Formula; Symmetry; Theory; Result; measured
Sc3CS2; P-3m1; r2SCAN; formation energy -1.74 eV per atom; -
NaPtH2; P4/mmm; r2SCAN; "density 8.21 g/cm³; energy above competing phases 101 meV/atom; cohesive energy 3.19 eV/atom; states at Fermi level 0.11 per eV per atom"; -
Mo6SiP8; P31m; r2SCAN; "density 6.05 g/cm³; cohesive energy 4.94 eV/atom; states at Fermi level 0.126 per eV per atom"; -
CaZrAs; I4/mmm; r²SCAN+rVV10; formation energy -1.03 eV per atom; -
Na2ZnGeS4; C2/c; r2SCAN; volume 21.8 Å³ per atom; -
CaIrSb; F-43m; r2SCAN; net magnetic moment 0.00 μB per atom; -
vacancy-ordered double perovskite Rb2SnBr6; Fm-3m; r²SCAN+rVV10; "binding energy of the lowest exciton with the ions' screening 0.2091 eV; radius of the lowest exciton with the ions' screening 7.4 Å; phonon energy under which nine tenths of the ions' screening lies 29 meV; share by which the ions weaken the lowest exciton's binding 30 %; ratio of the direct exciton's binding energy to the energy of the highest polar phonons 7.14"; -
Ti2OsC; I4mm; r2SCAN; "width of the hyperbolic range of photon energy 0.00 eV; chroma C* 4; lightness L* 79; redness a* 0.00; yellowness b* -4; share of sunlight that a flat surface absorbs 46 %"; -
MgAl2Ge2O8; Cmce; r2SCAN; electronic permittivity by r2SCAN 3.24; -
PrSn3; Pm-3m; r2SCAN; formation energy -0.49 eV per atom; formation enthalpy = -55.94 kcal/mol, or -0.6064 eV/atom (AuCu3 type, 298 K, DTA)
RuB; P-6m2; PBEsol with the coupling to phonons; Sommerfeld coefficient γ 1.46 mJ/(mol K²); -
Li4SrPt; P6/mmm; r2SCAN; calculated band gap 0.00 eV; -
Cs2C2; Immm; G0W0@r²SCAN (with r²SCAN's spin-orbit coupling added); "calculated least direct gap by G0W0 with spin-orbit coupling 5.02 eV; calculated excess of the least direct gap over the band gap by G0W0 with spin-orbit coupling 0.00 eV"; -
Sr2Pr5Pt7; Cmcm; r²SCAN+rVV10, from the Fermi surface; mean plasma frequency 3.68 eV; -
NaSb(PO4)2; R-3; r2SCAN; formation energy -2.10 eV per atom; -
Na5BiO5; C2/m; r2SCAN; mean electron effective mass 0.44 electron masses; -
Sn2OF2; C2/m; r2SCAN; "density 5.11 g/cm³; energy above competing phases 8 meV/atom; cohesive energy 4.22 eV/atom"; density = 5.11 g/cm³ (single crystal, measured density)
Cu3VSe4; P-43m; r²SCAN's bands fitted to HSE06's (with spin-orbit coupling); band gap of the bands used, in HSE06 with spin-orbit coupling 1.69 eV; -
LiAs3O4Cl2; Cc; HSE06; calculated least direct gap 4.36 eV; -
Zr5ZnSb3; P63/mcm; r2SCAN; "spin polarisation of the current, negative for the minority spin 0.0 %; lowest plasma frequency of any direction 2.43 eV; highest plasma frequency of any direction 2.52 eV; resistivity times mean free path 30.1 10⁻¹⁶ Ω m²; resistivity times mean free path, along the best axis 29.9 10⁻¹⁶ Ω m²; resistivity times mean free path, along the worst axis 30.5 10⁻¹⁶ Ω m²"; -
Mg2TiO4; Cmmm; r2SCAN; calculated band gap 3.47 eV; -
YCo4B4; P42/nmc; r2SCAN; "share of sunlight that a flat surface absorbs 43 %; plasmonic quality −ε1/ε2 at 633 nm 0.03; reflectance at 633 nm 59 %; contrast of the reflectance between polarisations at 633 nm 7 points; ratio of the second-greatest to the greatest of the three principal plasma energies 1"; -
ScBe; Pm-3m; PBEsol with the coupling to phonons; Sommerfeld coefficient γ 6.15 mJ/(mol K²); -
BaSnBrCl3; P21/m; HSE06; calculated least direct gap 4.21 eV; -
Nb3B4; Immm; r2SCAN; "width of the hyperbolic range of photon energy 0.00 eV; lightness L* 76; least plasma energy over polarisations 5.47 eV; plasmonic quality −ε1/ε2 at 633 nm 0.00"; -
AgLaOTe; P4/nmm; PBE; volume 22.6 Å³ per atom; -
beta-GaSe; -; rev-vdW-DF2; formation energy -0.56 eV per atom; GaSe (phase not stated): formation enthalpy = -35 kcal/mol (298 K, combustion calorimetry)
CoNiP; F-43m; r2SCAN; volume 11.5 Å³ per atom; -
LiCd2SbTe; P-4m2; r2SCAN; volume 28.9 Å³ per atom; -
Th2AsPo5; Amm2; r²SCAN+rVV10; "density 10.00 g/cm³; cohesive energy 4.31 eV/atom; states at Fermi level 0.222 per eV per atom"; -
CaCo2O4; P2/m; r²SCAN+U; volume 10.6 Å³ per atom; -
NaMn2SbSe; I4mm; r²SCAN+rVV10; mean electron effective mass 1.17 electron masses; -